Zr4SiC2 [Cmcm], (130) surface by r2SCAN => adsorption energy of H by r2SCAN -1.52 eV
CrIr2V(101) surface [P4/mmm] by r2SCAN => surface energy 2.82 J/m2
NaTlS3 [Cmc21] by HSE06 with spin-orbit coupling => excess of the least direct gap over the band gap by HSE06 with spin-orbit coupling 0.07 eV, narrowing of HSE06's band gap by spin-orbit coupling 0.04 eV
Br16Ca5Pb2Sn [Cm] by HSEsol (remark: without LO-TO splitting) => highest zone-center phonon frequency 240 cm-1
Ag2In2S6Si(110) surface [Cc] by r2SCAN => surface energy 0.35 J/m2
Fe2Mn [Cmcm] by r2SCAN => energy of the cheapest swap of two unlike atoms 0.12 eV
CaO5Sr4 [R-3m] by r2SCAN+U ΔSCF, scaled to measurement => estimated energy of Ce³⁺'s lowest 4f-5d absorption 2.39 eV
double perovskite BiLuO6Sr2 by r2SCAN => volume 14.5 Å³/atom
Cu3La3Sb4 [I-43d] by r2SCAN (remark: no self-trapped carrier was found) => hole self-trapping energy 0.00 eV
BaCuSn3 [I4mm] by r2SCAN+rVV10 => formation energy -0.46 eV/atom
LaO9P3 [C2221] by an estimate of Ce³⁺'s light (r2SCAN+U ΔSCF and a learned potential's force constants) => estimated Stokes shift of Ce³⁺ 0.10 eV, estimated width of each of Ce³⁺'s two emission bands at 300 K 132 meV
BaI6Sr2 [C2/c] by r2SCAN => volume 46.9 Å³/atom
NiOsSb6 [C2/m] by PBEsol => volume 24.2 Å³/atom
MoSi4W [P4/mmm] by r2SCAN => bulk modulus 227 GPa
AgNbO3 [C2/m] by r2SCAN => density 5.14 g/cm³, energy above competing phases 37 meV/atom, cohesive energy 5.62 eV/atom; vs experimental value: AgNbO3 (perovskite type): density = 6.782 g/cm³ (X-ray cell volume)
Hf3Si2 [P4/mbm] by r2SCAN => share of the equilibrium shape on {001} 0.9 %
RbLiSe [P4/nmm] by r2SCAN => density 3.57 g/cm³, energy above competing phases -39 meV/atom, cohesive energy 3.00 eV/atom
Bi2LaLi3 [P-3m1] by HSE06 => computed band gap 0.35 eV
AlCuSTe [Cc] by r2SCAN+rVV10 => volume 22.2 Å³/atom
Rb2NaCeBr6 [Fm-3m] by r2SCAN+rVV10 (remark: the magnetic order is undecided) => largest atomic moment 0.99 μB, magnetisation 0.03 T
AgAsS2 [R-3], (01-12) surface by r2SCAN => surface energy 0.22 J/m2
TcRu3 [P63/mmc], (10-10) surface by r2SCAN => work function 4.67 eV
Zr5SiSb3 [P63/mcm] by r2SCAN+rVV10 => net magnetic moment 0.00 μB/atom
ErPdTl [P-62m] by r2SCAN => formation energy -0.73 eV/atom